Computed values

crystal, method, remark, result
pseudomorphic Ta overlayer on W(100), DFT (PBEsol), the same calculation in r2SCAN+rVV10 missed its lab check on wetting, "differential formation energy per atom of monolayer 1, unstrained bulk metal reference (wetting if negative) -0.70 eV; energy per atom to add ML 2, referenced to strain-free bulk metal -0.16 eV; energy per atom to add ML 3, referenced to strain-free bulk metal -0.16 eV; change in surface free energy from the first ML at 0 K, with the metal chemical potential set to the bulk metal -1.13 J/m²; adsorption energy per atom of the first monolayer, free-atom reference (positive = exothermic) 9.63 eV; subsurface burial energy of the first monolayer, per atom (negative if burial is favored) 0.61 eV"
pseudomorphic Fe on fcc Co(100), r²SCAN+rVV10, this method missed its lab check on wetting, "differential formation energy per atom of monolayer 1, unstrained bulk metal reference (wetting if negative) 0.05 eV; energy per atom to add ML 2, referenced to strain-free bulk metal 0.04 eV; energy per atom to add ML 3, referenced to strain-free bulk metal 0.09 eV; change in surface free energy from the first ML at 0 K, with the metal chemical potential set to the bulk metal 0.14 J/m²; adsorption energy per atom of the first monolayer, free-atom reference (positive = exothermic) 4.83 eV; subsurface burial energy of the first monolayer, per atom (negative if burial is favored) 0.01 eV"
pseudomorphic Ag on Pd(110), r²SCAN+rVV10, this method missed its lab check on wetting; the program warned about an electronic state; the slab's magnetism may be an artefact, "differential formation energy per atom of monolayer 1, unstrained bulk metal reference (wetting if negative) -0.50 eV; energy per atom to add ML 2, referenced to strain-free bulk metal -0.05 eV; energy per atom to add ML 3, referenced to strain-free bulk metal -0.01 eV; change in surface free energy from the first ML at 0 K, with the metal chemical potential set to the bulk metal -0.75 J/m²; adsorption energy per atom of the first monolayer, free-atom reference (positive = exothermic) 3.68 eV"
pseudomorphic Ru on Ni(100), RPBE, the same calculation in r2SCAN+rVV10 missed its lab check on wetting, "differential formation energy per atom of monolayer 1, unstrained bulk metal reference (wetting if negative) 0.56 eV; energy per atom to add ML 2, referenced to strain-free bulk metal 0.53 eV; energy per atom to add ML 3, referenced to strain-free bulk metal 0.38 eV; change in surface free energy from the first ML at 0 K, with the metal chemical potential set to the bulk metal 1.42 J/m²; adsorption energy per atom of the first monolayer, free-atom reference (positive = exothermic) 5.42 eV"
pseudomorphic Rh overlayer on Ir(111), r²SCAN+rVV10, this method missed its lab check on wetting, "differential formation energy per atom of monolayer 1, unstrained bulk metal reference (wetting if negative) -0.11 eV; energy per atom to add ML 2, referenced to strain-free bulk metal -0.01 eV; energy per atom to add ML 3, referenced to strain-free bulk metal 0.01 eV; change in surface free energy from the first ML at 0 K, with the metal chemical potential set to the bulk metal -0.29 J/m²; adsorption energy per atom of the first monolayer, free-atom reference (positive = exothermic) 5.90 eV; subsurface burial energy of the first monolayer, per atom (negative if burial is favored) 0.06 eV"
pseudomorphic Ag overlayer on Pt(110), r²SCAN+rVV10, this method missed its lab check on wetting; the slab's magnetism may be an artefact, "differential formation energy per atom of monolayer 1, unstrained bulk metal reference (wetting if negative) -0.64 eV; energy per atom to add ML 2, referenced to strain-free bulk metal -0.05 eV; change in surface free energy from the first ML at 0 K, with the metal chemical potential set to the bulk metal -0.94 J/m²; adsorption energy per atom of the first monolayer, free-atom reference (positive = exothermic) 3.81 eV; subsurface burial energy of the first monolayer, per atom (negative if burial is favored) 0.72 eV"
pseudomorphic W overlayer on Rh(100), r²SCAN+rVV10, this method missed its lab check on wetting, "differential formation energy per atom of monolayer 1, unstrained bulk metal reference (wetting if negative) 0.57 eV; energy per atom to add ML 2, referenced to strain-free bulk metal 0.07 eV; energy per atom to add ML 3, referenced to strain-free bulk metal 0.50 eV; change in surface free energy from the first ML at 0 K, with the metal chemical potential set to the bulk metal 1.28 J/m²; adsorption energy per atom of the first monolayer, free-atom reference (positive = exothermic) 7.78 eV; subsurface burial energy of the first monolayer, per atom (negative if burial is favored) -1.21 eV"
pseudomorphic Fe overlayer on Pd(110), RPBE, the same calculation in r2SCAN+rVV10 missed its lab check on wetting; the program warned about an electronic state; the slab's magnetism may be an artefact, "differential formation energy per atom of monolayer 1, unstrained bulk metal reference (wetting if negative) -0.03 eV; change in surface free energy from the first ML at 0 K, with the metal chemical potential set to the bulk metal -0.04 J/m²; adsorption energy per atom of the first monolayer, free-atom reference (positive = exothermic) 4.30 eV"
pseudomorphic Ru film on the bare MgO(100) surface, rev-vdW-DF2, the same calculation in r2SCAN+rVV10 missed its lab check on wetting, "differential formation energy per atom of monolayer 1, unstrained bulk metal reference (wetting if negative) 3.31 eV; energy per atom to add ML 2, referenced to strain-free bulk metal -0.59 eV; energy per atom to add ML 3, referenced to strain-free bulk metal 0.85 eV; change in surface free energy from the first ML at 0 K, with the metal chemical potential set to the bulk metal 6.02 J/m²; adsorption energy per atom of the first monolayer, free-atom reference (positive = exothermic) 3.85 eV"
pseudomorphic W overlayer on Au(111), RPBE, the same calculation in r2SCAN+rVV10 missed its lab check on wetting, "differential formation energy per atom of monolayer 1, unstrained bulk metal reference (wetting if negative) 1.96 eV; energy per atom to add ML 2, referenced to strain-free bulk metal -0.19 eV; energy per atom to add ML 3, referenced to strain-free bulk metal 0.49 eV; change in surface free energy from the first ML at 0 K, with the metal chemical potential set to the bulk metal 4.12 J/m²; adsorption energy per atom of the first monolayer, free-atom reference (positive = exothermic) 5.69 eV; subsurface burial energy of the first monolayer, per atom (negative if burial is favored) -0.86 eV"
pseudomorphic Nb overlayer on Rh(111), DFT (PBEsol), the same calculation in r2SCAN+rVV10 missed its lab check on wetting, "differential formation energy per atom of monolayer 1, unstrained bulk metal reference (wetting if negative) 0.07 eV; energy per atom to add ML 2, referenced to strain-free bulk metal 0.25 eV; energy per atom to add ML 3, referenced to strain-free bulk metal 0.46 eV; change in surface free energy from the first ML at 0 K, with the metal chemical potential set to the bulk metal 0.19 J/m²; subsurface burial energy of the first monolayer, per atom (negative if burial is favored) -0.80 eV"
pseudomorphic Co overlayer on Rh(110), r²SCAN+rVV10, "this method missed its lab check on wetting; the slab's magnetism may be an artefact; the reference is hcp Co, though this method puts fcc lower", "differential formation energy per atom of monolayer 1, unstrained bulk metal reference (wetting if negative) -0.16 eV; energy per atom to add ML 2, referenced to strain-free bulk metal 0.28 eV; change in surface free energy from the first ML at 0 K, with the metal chemical potential set to the bulk metal -0.25 J/m²"
pseudomorphic Cu overlayer on Al(100), RPBE, the same calculation in r2SCAN+rVV10 missed its lab check on wetting, "differential formation energy per atom of monolayer 1, unstrained bulk metal reference (wetting if negative) -0.05 eV; energy per atom to add ML 2, referenced to strain-free bulk metal 0.11 eV; energy per atom to add ML 3, referenced to strain-free bulk metal 0.02 eV; change in surface free energy from the first ML at 0 K, with the metal chemical potential set to the bulk metal -0.10 J/m²; adsorption energy per atom of the first monolayer, free-atom reference (positive = exothermic) 3.09 eV; subsurface burial energy of the first monolayer, per atom (negative if burial is favored) -0.22 eV"
pseudomorphic Rh overlayer on Re(0001), RPBE, the same calculation in r2SCAN+rVV10 missed its lab check on wetting, "differential formation energy per atom of monolayer 1, unstrained bulk metal reference (wetting if negative) -0.64 eV; energy per atom to add ML 2, referenced to strain-free bulk metal 0.22 eV; energy per atom to add ML 3, referenced to strain-free bulk metal -0.02 eV; change in surface free energy from the first ML at 0 K, with the metal chemical potential set to the bulk metal -1.54 J/m²; adsorption energy per atom of the first monolayer, free-atom reference (positive = exothermic) 5.63 eV; subsurface burial energy of the first monolayer, per atom (negative if burial is favored) 0.62 eV"
pseudomorphic Zn on Hf(0001), r²SCAN+rVV10, this method missed its lab check on wetting; the slab's magnetism may be an artefact, "differential formation energy per atom of monolayer 1, unstrained bulk metal reference (wetting if negative) -0.24 eV; energy per atom to add ML 2, referenced to strain-free bulk metal 0.03 eV; energy per atom to add ML 3, referenced to strain-free bulk metal 0.04 eV; change in surface free energy from the first ML at 0 K, with the metal chemical potential set to the bulk metal -0.44 J/m²; adsorption energy per atom of the first monolayer, free-atom reference (positive = exothermic) 1.93 eV; subsurface burial energy of the first monolayer, per atom (negative if burial is favored) 0.38 eV"
pseudomorphic Os overlayer on Pd(100), r²SCAN+rVV10, this method missed its lab check on wetting; the slab's magnetism may be an artefact, "differential formation energy per atom of monolayer 1, unstrained bulk metal reference (wetting if negative) 1.63 eV; energy per atom to add ML 2, referenced to strain-free bulk metal -0.24 eV; energy per atom to add ML 3, referenced to strain-free bulk metal 0.46 eV; change in surface free energy from the first ML at 0 K, with the metal chemical potential set to the bulk metal 3.45 J/m²; adsorption energy per atom of the first monolayer, free-atom reference (positive = exothermic) 6.93 eV; subsurface burial energy of the first monolayer, per atom (negative if burial is favored) -0.99 eV"
pseudomorphic Mo overlayer on V(110), DFT (PBEsol), the same calculation in r2SCAN+rVV10 missed its lab check on wetting, "differential formation energy per atom of monolayer 1, unstrained bulk metal reference (wetting if negative) -0.06 eV; energy per atom to add ML 2, referenced to strain-free bulk metal 0.28 eV; energy per atom to add ML 3, referenced to strain-free bulk metal 0.19 eV; change in surface free energy from the first ML at 0 K, with the metal chemical potential set to the bulk metal -0.15 J/m²; adsorption energy per atom of the first monolayer, free-atom reference (positive = exothermic) 7.18 eV; subsurface burial energy of the first monolayer, per atom (negative if burial is favored) 0.09 eV"
"pseudomorphic Ru on bare θ-TaN(0001), ending in Ta", RPBE, the same calculation in r2SCAN+rVV10 missed its lab check on wetting, "differential formation energy per atom of monolayer 1, unstrained bulk metal reference (wetting if negative) -0.44 eV; energy per atom to add ML 2, referenced to strain-free bulk metal 0.52 eV; energy per atom to add ML 3, referenced to strain-free bulk metal 0.21 eV; change in surface free energy from the first ML at 0 K, with the metal chemical potential set to the bulk metal -0.94 J/m²; adsorption energy per atom of the first monolayer, free-atom reference (positive = exothermic) 6.41 eV"
pseudomorphic V on bare cubic TaN(100), DFT (PBEsol), "the same calculation in r2SCAN+rVV10 missed its lab check on wetting; depends on the slab's thickness, as the crystal is unstable; a soft, vacancy-free slab, unlike the real crystal; the slab's layers can slide, which moves energies by 0.2 eV", "differential formation energy per atom of monolayer 1, unstrained bulk metal reference (wetting if negative) 0.65 eV; energy per atom to add ML 2, referenced to strain-free bulk metal -0.64 eV; change in surface free energy from the first ML at 0 K, with the metal chemical potential set to the bulk metal 1.08 J/m²"
pseudomorphic Rh overlayer on Pt(111), RPBE, the same calculation in r2SCAN+rVV10 missed its lab check on wetting, "differential formation energy per atom of monolayer 1, unstrained bulk metal reference (wetting if negative) 0.33 eV; energy per atom to add ML 2, referenced to strain-free bulk metal -0.04 eV; energy per atom to add ML 3, referenced to strain-free bulk metal 0.02 eV; change in surface free energy from the first ML at 0 K, with the metal chemical potential set to the bulk metal 0.77 J/m²; adsorption energy per atom of the first monolayer, free-atom reference (positive = exothermic) 4.66 eV; subsurface burial energy of the first monolayer, per atom (negative if burial is favored) -0.37 eV"
pseudomorphic Re on Mo(110), r²SCAN+rVV10, this method missed its lab check on wetting, "differential formation energy per atom of monolayer 1, unstrained bulk metal reference (wetting if negative) 0.19 eV; energy per atom to add ML 2, referenced to strain-free bulk metal 0.19 eV; energy per atom to add ML 3, referenced to strain-free bulk metal 0.21 eV; change in surface free energy from the first ML at 0 K, with the metal chemical potential set to the bulk metal 0.44 J/m²; adsorption energy per atom of the first monolayer, free-atom reference (positive = exothermic) 7.77 eV; subsurface burial energy of the first monolayer, per atom (negative if burial is favored) 0.05 eV"
pseudomorphic Re overlayer on Al(110), DFT (PBEsol), the same calculation in r2SCAN+rVV10 missed its lab check on wetting, "differential formation energy per atom of monolayer 1, unstrained bulk metal reference (wetting if negative) 1.36 eV; energy per atom to add ML 2, referenced to strain-free bulk metal 0.34 eV; energy per atom to add ML 3, referenced to strain-free bulk metal -0.19 eV; change in surface free energy from the first ML at 0 K, with the metal chemical potential set to the bulk metal 1.91 J/m²; adsorption energy per atom of the first monolayer, free-atom reference (positive = exothermic) 7.43 eV; subsurface burial energy of the first monolayer, per atom (negative if burial is favored) -1.35 eV"
pseudomorphic V overlayer on Pt(110), DFT (PBEsol), the same calculation in r2SCAN+rVV10 missed its lab check on wetting, "differential formation energy per atom of monolayer 1, unstrained bulk metal reference (wetting if negative) -0.86 eV; energy per atom to add ML 2, referenced to strain-free bulk metal 0.60 eV; energy per atom to add ML 3, referenced to strain-free bulk metal -0.39 eV; change in surface free energy from the first ML at 0 K, with the metal chemical potential set to the bulk metal -1.26 J/m²; subsurface burial energy of the first monolayer, per atom (negative if burial is favored) -0.55 eV"
pseudomorphic Cu on Pd(111), DFT (PBEsol), the same calculation in r2SCAN+rVV10 missed its lab check on wetting, "differential formation energy per atom of monolayer 1, unstrained bulk metal reference (wetting if negative) -0.02 eV; energy per atom to add ML 2, referenced to strain-free bulk metal 0.05 eV; energy per atom to add ML 3, referenced to strain-free bulk metal 0.12 eV; change in surface free energy from the first ML at 0 K, with the metal chemical potential set to the bulk metal -0.04 J/m²; adsorption energy per atom of the first monolayer, free-atom reference (positive = exothermic) 4.09 eV; subsurface burial energy of the first monolayer, per atom (negative if burial is favored) -0.23 eV"